First-principles data

Cl2/Co(0001), clean surface, coverage 1.19 per nm², reacted: split into 2 × Cl (on Co), 1 Cl-Cl bond opened by rev-vdW-DF2 → d_min(Cl_ads-Co_surf) 2.32 Å